First-principles data

We ran HSE06 + one-dimensional multiphonon theory on the V_O-V_O complex in bixbyite In2O3 (total magnetization (μB): 1 for q = +3, 0 for q = +2, metastable minimum for q = +3) (remark: one charge is never the lowest (negative U); the pair isn't bound at some charges; from an extrapolated curve; such values missed their lab check badly, and real capture can be far faster) and found that its σn(T = 300 K) for direct multiphonon capture of an electron at a defect of charge +3 is 1.8e-14 cm², its σn(T = 150 K) for direct multiphonon capture of an electron at a defect of charge +3 is 8.5e-15 cm², its σn(T = 450 K) for direct multiphonon capture of an electron at a defect of charge +3 is 4e-14 cm², its electron trapping coefficient at 300 K via direct multiphonon emission, trap charge state +3 prior to capture is 4.4e-07 cm³/s and its apparent activation energy for thermally activated electron capture, from σn(T) near 300 K, capture at charge +3 is 0.05 eV.

We ran DD-r2SCAN + one-dimensional multiphonon theory with HSE06 coupling on the point defect C_i in monoclinic HfO2 (total magnetization (μB): 0 for q = 0, 1 for q = -1, metastable minimum for q = 0) (remark: a lower electronic state was found; one charge is never the lowest (negative U); depends on where the coupling is taken; such values missed their lab check badly, and real capture can be far faster) and found that its σn(T = 300 K) for direct multiphonon capture of an electron at a defect of charge 0 is 1.1e-16 cm².

When the point defect Fe_i in β-Si3N4 (total magnetization (μB): 3 for q = -1, 2 for q = -2, metastable minimum for q = -2) is calculated with HSE06 + one-dimensional multiphonon theory (remark: such values missed their lab check badly, and real capture can be far faster), the σn(T = 300 K) for direct multiphonon capture of an electron at a defect of charge -1 is 3.4e-17 cm², the σn(T = 150 K) for direct multiphonon capture of an electron at a defect of charge -1 is 5.4e-18 cm², the σn(T = 450 K) for direct multiphonon capture of an electron at a defect of charge -1 is 7.5e-17 cm², the electron trapping coefficient at 300 K via direct multiphonon emission, trap charge state -1 prior to capture is 4.7e-10 cm³/s and the apparent activation energy for thermally activated electron capture, from σn(T) near 300 K, capture at charge -1 is 0.06 eV.

When the point defect Zr_i in diamond cubic Si (net spin moment: 3 μB for charge +1, 2 μB for charge 0) is calculated with DD-r2SCAN + one-dimensional multiphonon theory with HSE06 coupling (remark: the spin is unsure; from an extrapolated curve; other routes probably dominate; such values missed their lab check badly, and real capture can be far faster), the σn(T = 300 K) for direct multiphonon capture of an electron at a defect of charge +1 is 6.2e-16 cm².

When the point defect Sr_Ga in wurtzite GaN (net spin moment: 1 μB for charge 0, 0 μB for charge -1) is calculated with r2SCAN + one-dimensional multiphonon theory with HSE06 coupling (remark: from an extrapolated curve; near or past the s-wave limit, so it only shows fast capture; such values missed their lab check badly, and real capture can be far faster), the direct non-radiative multiphonon capture cross-section for holes at 300 K, defect initially in charge state -1 is 9.7e-14 cm².

We ran HSE06 + one-dimensional multiphonon theory on the point defect V_N in sinoite (Si2N2O) (net spin moment: 0 μB for charge +1, 1 μB for charge 0) (remark: the same atoms are lower as another defect; from an extrapolated curve; other routes probably dominate; depends on where the coupling is taken; such values missed their lab check badly, and real capture can be far faster) and found that its σn(T = 300 K) for direct multiphonon capture of an electron at a defect of charge +1 is 7.5e-22 cm², its σn(T = 150 K) for direct multiphonon capture of an electron at a defect of charge +1 is 1.1e-22 cm², its σn(T = 450 K) for direct multiphonon capture of an electron at a defect of charge +1 is 6.4e-21 cm², its electron trapping coefficient at 300 K via direct multiphonon emission, trap charge state +1 prior to capture is 1.3e-14 cm³/s and its apparent activation energy for thermally activated electron capture, from σn(T) near 300 K, capture at charge +1 is 0.12 eV.

When the point defect Mn_Ga in InGaZnO4 (space group P2/m, monoclinic) (cation-ordered cell, M = 4 μB at charge 0, M = 5 μB at charge -1) is calculated with HSE06 + one-dimensional multiphonon theory (remark: from an extrapolated curve; other routes probably dominate; such values missed their lab check badly, and real capture can be far faster), the direct non-radiative multiphonon capture cross-section for holes at 300 K, defect initially in charge state -1 is 1.9e-20 cm², the direct non-radiative multiphonon capture cross-section for holes at 150 K, defect initially in charge state -1 is 2.3e-21 cm², the direct non-radiative multiphonon capture cross-section for holes at 450 K, defect initially in charge state -1 is 1.4e-19 cm², the direct multiphonon hole capture coefficient at 300 K for the defect in charge state -1 is 1.6e-13 cm³/s and the activation energy of the hole capture cross section near 300 K for charge state -1 is 0.12 eV.

When the point defect Ni_Si in 3C-SiC (space group F-43m, cubic) (net spin moment: 2 μB for charge 0, 3 μB for charge -1) is calculated with HSE06 + one-dimensional multiphonon theory (remark: other routes probably dominate; such values missed their lab check badly, and real capture can be far faster), the σn(T = 300 K) for direct multiphonon capture of an electron at a defect of charge 0 is 2.2e-20 cm², the σn(T = 150 K) for direct multiphonon capture of an electron at a defect of charge 0 is 1.6e-20 cm², the σn(T = 450 K) for direct multiphonon capture of an electron at a defect of charge 0 is 4.8e-20 cm², the electron trapping coefficient at 300 K via direct multiphonon emission, trap charge state 0 prior to capture is 4.5e-13 cm³/s and the apparent activation energy for thermally activated electron capture, from σn(T) near 300 K, capture at charge 0 is 0.03 eV.

We ran DD-r2SCAN + one-dimensional multiphonon theory with HSE06 coupling on the point defect Cr_Ga in zinc-blende GaAs (space group F-43m, cubic) (net spin moment: 3 μB for charge 0, 4 μB for charge -1) (remark: from an extrapolated curve; other routes probably dominate; such values missed their lab check badly, and real capture can be far faster) and found that its direct non-radiative multiphonon capture cross-section for holes at 300 K, defect initially in charge state -1 is 4.9e-23 cm².

When the point defect Fe_In in ZB InP (net spin moment: 5 μB for charge 0, 4 μB for charge -1) is calculated with r2SCAN + one-dimensional multiphonon theory with HSE06 coupling (remark: this level is far from its measurements; other routes probably dominate; such values missed their lab check badly, and real capture can be far faster), the σn(T = 300 K) for direct multiphonon capture of an electron at a defect of charge 0 is 1.3e-20 cm².

We ran HISS + one-dimensional multiphonon theory with HSE06 coupling on the point defect P_Al in corundum (Al2O3) (net spin moment: 1 μB for charge -3, 0 μB for charge -4) (remark: one charge is never the lowest (negative U); an unsure charge correction; the repulsion is overstated; such values missed their lab check badly, and real capture can be far faster) and found that its σn(T = 300 K) for direct multiphonon capture of an electron at a defect of charge -3 is 3.9e-21 cm².

We ran HSE06 + one-dimensional multiphonon theory on N on O's site in wurtzite ZnO (space group P63mc) (net spin 2 μB at charge +3 and 1 μB at charge +2) (remark: one charge is never the lowest (negative U); from an extrapolated curve; other routes probably dominate; such values missed their lab check badly, and real capture can be far faster) and found that its σn(T = 300 K) for direct multiphonon capture of an electron at a defect of charge +3 is 3.5e-15 cm², its σn(T = 150 K) for direct multiphonon capture of an electron at a defect of charge +3 is 4.5e-15 cm², its σn(T = 450 K) for direct multiphonon capture of an electron at a defect of charge +3 is 2.9e-15 cm², its electron trapping coefficient at 300 K via direct multiphonon emission, trap charge state +3 prior to capture is 8.2e-08 cm³/s and its apparent activation energy for thermally activated electron capture, from σn(T) near 300 K, capture at charge +3 is -0.01 eV.

We ran HSE06 + one-dimensional multiphonon theory on the point defect Ag_Ti in rutile (TiO2) (total magnetization (μB): 0 for q = -1, 1 for q = -2, metastable minimum for q = -2) (remark: the spin is unsure; a lower electronic state was found; depends on the cell's size; the host also self-traps holes; other routes probably dominate; such values missed their lab check badly, and real capture can be far faster) and found that its direct non-radiative multiphonon capture cross-section for holes at 300 K, defect initially in charge state -2 is 3.3e-17 cm², its direct non-radiative multiphonon capture cross-section for holes at 150 K, defect initially in charge state -2 is 5.4e-17 cm², its direct non-radiative multiphonon capture cross-section for holes at 450 K, defect initially in charge state -2 is 2.5e-17 cm², its direct multiphonon hole capture coefficient at 300 K for the defect in charge state -2 is 2.4e-10 cm³/s and its activation energy of the hole capture cross section near 300 K for charge state -2 is -0.02 eV.

When the H_i-H_i complex in alpha-quartz SiO2 (space group P3_221, trigonal) (net spin moment: 1 μB for charge -1, 0 μB for charge -2) is calculated with HISS + one-dimensional multiphonon theory with HSE06 coupling (remark: one charge is never the lowest (negative U); the pair isn't bound at some charges; one vibration describes it poorly; the repulsion is overstated; depends on where the coupling is taken; such values missed their lab check badly, and real capture can be far faster), the σn(T = 300 K) for direct multiphonon capture of an electron at a defect of charge -1 is 2.5e-20 cm².

When the Sn_Ge-H_i complex in diamond-cubic Ge (space group Fd-3m, cubic) (net spin moment: 1 μB for charge 0, 0 μB for charge -1) is calculated with r2SCAN + one-dimensional multiphonon theory with HSE06 coupling (remark: one charge is never the lowest (negative U); the carrier changes its orbital on the way; from an extrapolated curve; near or past the s-wave limit, so it only shows fast capture; such values missed their lab check badly, and real capture can be far faster), the direct non-radiative multiphonon capture cross-section for holes at 300 K, defect initially in charge state -1 is 1.5e-13 cm².

When the point defect V_O in ordered Hf0.5Zr0.5O2 (space group Pc, monoclinic) (on the O sublattice with 2 Hf and 2 Zr neighbours, average bond length 2.19 Å, total magnetization 1 μB for q = -1 and 0 μB for q = -2) is calculated with r2SCAN + one-dimensional multiphonon theory with HSE06 coupling (remark: one charge would lose its carrier to a band; such values missed their lab check badly, and real capture can be far faster), the σn(T = 300 K) for direct multiphonon capture of an electron at a defect of charge -1 is 4.4e-19 cm².

When the point defect Ni_Al in wurtzite AlN (space group P6_3mc, hexagonal) (net spin moment: 2 μB for charge -1, 1 μB for charge -2) is calculated with DD-r2SCAN + one-dimensional multiphonon theory with HSE06 coupling (remark: other routes probably dominate; such values missed their lab check badly, and real capture can be far faster), the σn(T = 300 K) for direct multiphonon capture of an electron at a defect of charge -1 is 5.6e-20 cm².

We ran HSE06 + one-dimensional multiphonon theory on the point defect N_O in beta-Ga2O3 (space group C2/m, monoclinic) (O sublattice position coordinated by 3 Ga atoms, mean separation 1.91 Å, total spin magnetization 1 μB (charge state +4), 0 μB (charge state +3)) (remark: it has rearranged away from the named sites; the same atoms are lower as another defect; one charge is never the lowest (negative U); the spin is unsure; other routes probably dominate; depends on where the coupling is taken; such values missed their lab check badly, and real capture can be far faster) and found that its σn(T = 300 K) for direct multiphonon capture of an electron at a defect of charge +4 is 2.1e-20 cm², its σn(T = 150 K) for direct multiphonon capture of an electron at a defect of charge +4 is 4.7e-21 cm², its σn(T = 450 K) for direct multiphonon capture of an electron at a defect of charge +4 is 9.9e-20 cm², its electron trapping coefficient at 300 K via direct multiphonon emission, trap charge state +4 prior to capture is 4.6e-13 cm³/s and its apparent activation energy for thermally activated electron capture, from σn(T) near 300 K, capture at charge +4 is 0.09 eV.